Calculated properties

Q: What does PET-MAD corrected by r2SCAN+U, by classical dynamics give for La₃Bi₅O₁₂ [P1] (element: O, temperature: 1200, vacancies: 2)?
A: The log10 of O's tracer diffusion coefficient (or its upper limit) at 1200 K with 2% of its sites empty, in dynamics under a potential corrected by DFT is -6.10 cm²/s and the log ionic conductivity of O (or its upper limit) at 1200 K with 2% of its sites empty is -0.79 log₁₀ of S/cm.